First-principles data

With CCSD(T)//ωB97X-D3(BJ), we obtain for electron-attachment-induced OH loss from gas-phase GaH(OH) giving GaH⁻ (remark: not checked against measurements) a thermodynamic threshold energy at 0 K of 2.81 eV.
Calculations on the gas-phase dissociative electron attachment e⁻ + YCl3(NHMe2) → YCl3⁻ + HNMe2 with B2GP-PLYP-D3(BJ)//ωB97X-D3(BJ) (remark: not checked against measurements) yield a thermodynamic threshold energy at 0 K of 0.26 eV.
With CCSD(T)//ωB97X-D3(BJ), we obtain for the gas-phase dissociative ionization e⁻ + TeH(OSiMe3) → TeH + OSiMe3⁺ (rearranged) + 2 e⁻ (remark: not checked against measurements) a thermodynamic threshold energy at 0 K of 8.73 eV.
With ωB97M-V//ωB97X-D3(BJ), we obtain for dissociative ionization of gas-phase TaClBr by electron impact to give TaCl⁺ + Br + 2e⁻ (remark: not checked against measurements; a ground state's spin is unsure) a thermodynamic threshold energy at 0 K of 11.77 eV.
With B2GP-PLYP-D3(BJ)//ωB97X-D3(BJ), we obtain for the gas-phase dissociative ionization e⁻ + GeCl3(OPh) → GeCl2(OPh)⁺ + Cl + 2 e⁻ (remark: not checked against measurements) a thermodynamic threshold energy at 0 K of 11.77 eV.
Calculations on the gas-phase dissociative electron attachment e⁻ + HfCp2F2 → HfCpF2 + Cp⁻ with ωB97M-V//ωB97X-D3(BJ) (remark: not checked against measurements) yield a thermodynamic threshold energy at 0 K of 2.27 eV.
With r²SCAN-D4//ωB97X-D3(BJ), we obtain for the gas-phase dissociative ionization e⁻ + MoCl5(SMe2) → MoCl5 + Me2S⁺ + 2 e⁻ (remark: not checked against measurements) a thermodynamic threshold energy at 0 K of 9.24 eV.
With ωB97M-V//ωB97X-D3(BJ), we obtain for the gas-phase dissociative electron attachment e⁻ + WO(OH)2 → W(OH)2⁻ + O (remark: not checked against measurements) a thermodynamic threshold energy at 0 K of 6.99 eV.
Calculations on the gas-phase dissociative electron attachment e⁻ + Rh(Me-amd)(CO)2 → Rh(CO)2 + Me-amd⁻ (Me-amd: N,N'-dimethylacetamidinato) with PBE0-D3(BJ)//ωB97X-D3(BJ) (remark: not checked against measurements) yield a thermodynamic threshold energy at 0 K of 2.17 eV.
Calculations on dissociative ionization of gaseous BaF2 into BaF + F⁺ + 2 e⁻ by electron impact with B2GP-PLYP-D3(BJ)//ωB97X-D3(BJ) (remark: not checked against measurements) yield a thermodynamic threshold energy at 0 K of 23.32 eV.
With B2GP-PLYP-D3(BJ)//ωB97X-D3(BJ), we obtain for the gas-phase dissociative electron attachment e⁻ + SbOF3 → SbOF2 + F⁻ (remark: not checked against measurements) a thermodynamic threshold energy at 0 K of 0.39 eV.
Calculations on dissociative ionization of gaseous MoCl2(NH2) into MoCl(NH2) + Cl⁺ + 2 e⁻ by electron impact with B2GP-PLYP-D3(BJ)//ωB97X-D3(BJ) (remark: not checked against measurements) yield a thermodynamic threshold energy at 0 K of 17.12 eV.
With ωB97M-V//ωB97X-D3(BJ), we obtain for the gas-phase dissociative electron attachment e⁻ + GeMe(OH)2 → Ge(OH)2 + CH3⁻ (remark: not checked against measurements) a thermodynamic threshold energy at 0 K of 0.88 eV.
With PBE0-D3(BJ)//ωB97X-D3(BJ), we obtain for the gas-phase dissociative ionization e⁻ + C2F4 → C2F3 + F⁺ + 2 e⁻ (parent molecule: tetrafluoroethylene) a thermodynamic threshold energy at 0 K of 22.78 eV.
With B2GP-PLYP-D3(BJ)//ωB97X-D3(BJ), we obtain for the gas-phase ion-pair dissociation e⁻ + PFCl → PCl⁺ + F⁻ + e⁻ (remark: not checked against measurements) a thermodynamic threshold energy at 0 K of 10.57 eV.
With B2GP-PLYP-D3(BJ)//ωB97X-D3(BJ), we obtain for the gas-phase dissociative electron attachment e⁻ + GeF(NH2)2 → GeF(NH2) + NH2⁻ (remark: not checked against measurements) a thermodynamic threshold energy at 0 K of 0.71 eV.